Computed values

As2GeS2Te2 (space group Imm2); PBE; ρ: 5.028 g/cm³; average distance from each atom to its closest neighbor: 2.461 Å; cell parameter a: 5.490 Å; b-axis lattice constant: 5.711 Å; cell parameter along the c axis: 11.41 Å; average distance from the As site to its 6 nearest neighbors: 2.830 Å
rocksalt NSc; PBE; ρ: 4.247 g/cm³; average distance from each atom to its closest neighbor: 2.259 Å; cell parameter a: 4.518 Å; average distance from the Sc site to its 6 nearest neighbors: 2.259 Å [lab value: density 4.21 g/cm³ (B1), a = 4.501 Å (rock-salt, relaxed)]
GaLuO3 (space group Imm2); PBE; ρ: 8.401 g/cm³; average distance from each atom to its closest neighbor: 2.019 Å; cell parameter a: 3.259 Å; b-axis lattice constant: 11.35 Å; cell parameter along the c axis: 6.256 Å; mean first-shell distance at the Lu site: 2.268 Å [lab value: GaLuO3 (phase not stated): density 8.8 g/cm³]
Cs4HfI12Sn (space group R-3m); PBE; ρ: 4.493 g/cm³; average distance from each atom to its closest neighbor: 3.188 Å; cell parameter a: 8.510 Å; cell parameter along the c axis: 41.58 Å; average distance from the Hf site to its 6 nearest neighbors: 2.862 Å
CoMo3 (space group Pm-3n); PBEsol; ρ: 10.24 g/cm³; average distance from each atom to its closest neighbor: 2.484 Å; cell parameter a: 4.826 Å; average distance from the Co site to its 12 nearest neighbors: 2.698 Å
Ga2O6ScY (space group P21/c); PBEsol; ρ: 5.261 g/cm³; average distance from each atom to its closest neighbor: 1.911 Å; cell parameter a: 5.308 Å; b-axis lattice constant: 5.293 Å; cell parameter along the c axis: 9.744 Å; conventional unit cell angle β: 121.6 degrees
AgSn (space group P-6m2); PBEsol; ρ: 8.791 g/cm³; average distance from each atom to its closest neighbor: 2.957 Å; cell parameter a: 3.309 Å; cell parameter along the c axis: 4.515 Å; average distance from the Sn site to its 12 nearest neighbors: 3.133 Å
In (space group P63/mmc); PBEsol; ρ: 7.432 g/cm³; average distance from each atom to its closest neighbor: 3.275 Å; cell parameter a: 3.275 Å; cell parameter along the c axis: 11.04 Å; average distance from the In site to its 12 nearest neighbors: 3.311 Å [lab value: In (face-centred tetragonal, I4/mmm): density 7.31 g/cm³ (293 K)]
PbS4Si (space group I-4); PBEsol; ρ: 3.958 g/cm³; average distance from each atom to its closest neighbor: 2.192 Å; cell parameter a: 5.690 Å; cell parameter along the c axis: 9.423 Å; average distance from the Pb site to its 4 nearest neighbors: 2.536 Å
MgPbO2 (space group P4/nmm); PBE; ρ: 7.117 g/cm³; average distance from each atom to its closest neighbor: 2.196 Å; cell parameter a: 3.209 Å; cell parameter along the c axis: 11.94 Å; average distance from the Pb site to its 4 nearest neighbors: 2.383 Å
HgGaSeTe (space group C2); PBE; ρ: 5.062 g/cm³; average distance from each atom to its closest neighbor: 2.602 Å; cell parameter a: 9.866 Å; b-axis lattice constant: 12.15 Å; cell parameter along the c axis: 6.885 Å; conventional unit cell angle β: 130.7 degrees
ε-CoSi; PBEsol; ρ: 6.846 g/cm³; average distance from each atom to its closest neighbor: 2.298 Å; cell parameter a: 4.387 Å; average distance from the Co site to its 13 nearest neighbors: 2.511 Å [lab value: density 6.65 g/cm³ (cubic), a = 4.44 Å (FeSi type (B20))]
HfO5W (space group Pm); PBEsol; ρ: 7.711 g/cm³; average distance from each atom to its closest neighbor: 1.895 Å; cell parameter a: 3.875 Å; b-axis lattice constant: 3.795 Å; cell parameter along the c axis: 6.558 Å; conventional unit cell angle β: 98.99 degrees
AlRu (space group P213); PBE; ρ: 7.534 g/cm³; average distance from each atom to its closest neighbor: 2.468 Å; cell parameter a: 4.833 Å; average distance from the Al site to its 13 nearest neighbors: 2.773 Å [lab value: AlRu (CsCl type (B2), Pm-3m): density 7.87 g/cm³ (theoretical density)]
BaSrPCl (space group P4/mmm); PBEsol; ρ: 3.995 g/cm³; average distance from each atom to its closest neighbor: 3.115 Å; cell parameter a: 4.409 Å; cell parameter along the c axis: 6.230 Å; average distance from the P site to its 6 nearest neighbors: 3.117 Å
Sn2Ge5Pb (space group P3m1); r2SCAN; ρ: 6.008 g/cm³; average distance from each atom to its closest neighbor: 2.590 Å; cell parameter a: 4.247 Å; cell parameter along the c axis: 14.29 Å; average distance from the Pb site to its 4 nearest neighbors: 2.798 Å
Ba3O9PbTi2 (space group Cmmm); PBEsol; ρ: 7.007 g/cm³; average distance from each atom to its closest neighbor: 2.147 Å; cell parameter a: 5.752 Å; b-axis lattice constant: 17.27 Å; cell parameter along the c axis: 4.097 Å; average distance from the Pb site to its 6 nearest neighbors: 2.124 Å
Bi2OSi2 (space group I4/mmm); PBE; ρ: 5.310 g/cm³; average distance from each atom to its closest neighbor: 2.136 Å; cell parameter a: 5.359 Å; cell parameter along the c axis: 10.67 Å; average distance from the Bi site to its 4 nearest neighbors: 2.867 Å
Cd3SSe2 (space group Imm2); PBEsol; ρ: 5.396 g/cm³; average distance from each atom to its closest neighbor: 2.564 Å; cell parameter a: 4.246 Å; b-axis lattice constant: 12.74 Å; cell parameter along the c axis: 5.999 Å; average distance from the Cd site to its 4 nearest neighbors: 2.600 Å
beta-HgS; PBE+D3(BJ); ρ: 7.482 g/cm³; average distance from each atom to its closest neighbor: 2.560 Å; cell parameter a: 5.911 Å; shortest interatomic distance involving Hg: 2.560 Å [lab value: density 7730 kg/m³ (β, 298 K), a = 5.852 Å (sphalerite, 298 K)]
Al4FeHgSe8 (space group F-43m), +0.75% (001) biaxial strain; PBEsol; ρ: 5.405 g/cm³; average distance from each atom to its closest neighbor: 2.506 Å; shortest Hg–neighbor distance in the first coordination shell: 2.577 Å; largest Hg–ligand distance in the first coordination shell: 2.577 Å; ε_zz (z normal to the (001) plane): -0.973 %
CuAu-ordered In0.5Ga0.5P (space group P-4m2); PBEsol; ρ: 4.521 g/cm³; average distance from each atom to its closest neighbor: 2.417 Å; cell parameter a: 3.989 Å; cell parameter along the c axis: 5.689 Å; average distance from the P site to its 4 nearest neighbors: 2.452 Å
cubic Br3CsSn (space group Pm-3m), -0.5% (110) biaxial strain; r2SCAN; ρ: 4.115 g/cm³; average distance from each atom to its closest neighbor: 3.153 Å; shortest Cs–neighbor distance in the first coordination shell: 4.110 Å; largest Cs–ligand distance in the first coordination shell: 4.150 Å; ε_zz (z normal to the (110) plane): 0.458 %
CuZnO2 (space group P-6m2); PBE; ρ: 5.840 g/cm³; average distance from each atom to its closest neighbor: 2.018 Å; cell parameter a: 3.496 Å; cell parameter along the c axis: 4.323 Å; average distance from the Cu site to its 5 nearest neighbors: 2.076 Å